Computed values

SiO2 (space group P3121), (01-12) surface, α-quartz structure, 16.0 Å slab, relaxed in the 1×1 cell, cut between atomic planes 0.23 Å apart, with O outermost on one side and Si on the other, on the side cut with O outermost, for the O atom 0.22 Å below the outermost atom by r²SCAN (remark: a lower magnetic state may have been missed; may depend on the slab's thickness; the slab may have begun to change phase, so it may depend on the thickness; the clean faces are a reconstruction, which may need heat to form; the indices depend on the axes' setting, which may be turned 180° about c from the usual one) → outward displacement from the ideal bulk position -0.08 Å, lateral atomic relaxation from the bulk-truncated position 1.21 Å, Bader effective charge Q -1.61 e, minimum O-Si distance 1.658 Å
Al (space group Fm3̄m), kink in the {100}-microfaceted close-packed step (A step) on the (111) surface, unreconstructed, from the vicinal (9 7 13) surface with kinks 7.1 Å apart and terraces 9.5 Å wide, for the Al atom with 6 neighbours within 3.41 Å by GGA-PBEsol → outward displacement from the bulk position normal to the vicinal surface -0.12 Å, average change from bulk in the lengths of bonds to neighboring atoms -2.6 %
CuAl₂(001) (space group I4/mcm), C16 structure, 16.8 Å slab, relaxed in the 1×1 cell, cut between atomic planes 1.20 Å apart, with Cu outermost on one side and Al on the other, on the side cut with Cu outermost, for the Al atom 1.20 Å below the outermost atom by r²SCAN → outward displacement from the ideal bulk position 0.21 Å, lateral atomic relaxation from the bulk-truncated position 0.84 Å, Bader effective charge Q 1.13 e, minimum Al-Cu distance 2.398 Å
SiC(101̄0) (space group P6₃mc), wurtzite structure, 18.6 Å slab, relaxed in the 1×1 cell, cut between atomic planes 1.77 Å apart, with Si and C outermost on both sides, for the Si atom 0.15 Å below the outermost atom by r²SCAN → outward displacement from the ideal bulk position -0.25 Å, lateral atomic relaxation from the bulk-truncated position 0.11 Å, Bader effective charge Q 2.53 e, minimum Si-C distance 1.725 Å
CdSe(101̄0) (space group P6₃mc), wurtzite structure, 18.8 Å slab, relaxed in the 1×1 cell, cut between atomic planes 2.50 Å apart, with Cd and Se outermost on both sides, for the Cd atom 0.84 Å below the outermost atom by r²SCAN → outward displacement from the ideal bulk position -0.63 Å, lateral atomic relaxation from the bulk-truncated position 0.45 Å, Bader effective charge Q 0.75 e, minimum Cd-Se distance 2.529 Å
Rh (space group Fm3̄m), [001]-oriented step edge on the (110) face, unreconstructed, one layer high, from the vicinal (430) surface with terraces 9.3 Å wide, mean over the Rh atoms with 7 neighbours within 3.20 Å by GGA-PBEsol → outward displacement from the bulk position normal to the vicinal surface -0.11 Å, average change from bulk in the lengths of bonds to neighboring atoms -2.2 %, εd − EF (occupied states only) -2.41 eV
Ni (space group Fm3̄m), B-steps, running along a close-packed direction with triangular microfacets, on the (111) surface, unreconstructed, one layer high, from the vicinal (775) surface with terraces 13.4 Å wide, for the Ni atom with 7 neighbours within 2.94 Å by GGA-PBEsol → outward displacement from the bulk position normal to the vicinal surface -0.11 Å, average change from bulk in the lengths of bonds to neighboring atoms -1.8 %, εd − EF (occupied states only) -1.69 eV, local magnetic moment 0.74 Bohr magnetons
Ta (space group Im3̄m), kink in a step parallel to the [11̄1] direction on the (110) facet, unreconstructed, from the vicinal (11 7 -2) surface with kinks 7.6 Å apart and terraces 9.0 Å wide, for the Ta atom with 13 neighbours within 3.41 Å by GGA-PBEsol → outward displacement from the bulk position normal to the vicinal surface -0.10 Å, average change from bulk in the lengths of bonds to neighboring atoms -1.1 %, εd − EF (occupied states only) -1.85 eV
W (space group Im3̄m), step edge parallel to [01̄1] (vicinal tilt toward (100)) between (211) terraces, unreconstructed, one layer high, from the vicinal (411) surface with terraces 4.6 Å wide, for the W atom with 12 neighbours within 3.28 Å by GGA-PBEsol → outward displacement from the bulk position normal to the vicinal surface 0.03 Å, average change from bulk in the lengths of bonds to neighboring atoms -0.7 %, εd − EF (occupied states only) -2.73 eV
TiN (space group Fm3̄m), open step along [112̄] on the Ti-terminated (111) surface, unreconstructed, one layer high, from the vicinal (375) surface with terraces 7.4 Å wide, lowest-energy edge termination in PBEsol at midway chemical potentials, whose least coordinated atom is Ti with 3 neighbours, with 1 more N atom per period than the crystal and its terraces would have, for the N atom with 5 neighbours within 2.53 Å by GGA-PBEsol → outward displacement from the bulk position normal to the vicinal surface 0.06 Å, average change from bulk in the lengths of bonds to neighboring atoms -2.0 %
TiO₂(110) (space group I4₁/amd), anatase structure, 16.0 Å slab, relaxed in the 1×1 cell, cut between atomic planes 1.34 Å apart, with Ti and O outermost on both sides, for the O atom 1.27 Å below the outermost atom by r²SCAN (remark: may depend on the slab's thickness; the clean faces are a reconstruction, which may need heat to form) → outward displacement from the ideal bulk position -0.06 Å, lateral atomic relaxation from the bulk-truncated position 0.39 Å, Bader effective charge Q -1.20 e, minimum O-Ti distance 1.849 Å
TaP(001) (space group I4₁md), NbAs-type structure, 17.1 Å slab, relaxed in the 1×1 cell, cut between atomic planes 1.90 Å apart, with Ta outermost on one side and P on the other, on the side cut with P outermost, for the outermost P atom by r²SCAN (remark: r2SCAN probably overstates the clean faces' magnetism; the clean faces are a reconstruction, which may need heat to form) → outward displacement from the ideal bulk position 0.04 Å, lateral atomic relaxation from the bulk-truncated position 0.00 Å, Bader effective charge Q -1.04 e, minimum P-Ta distance 2.539 Å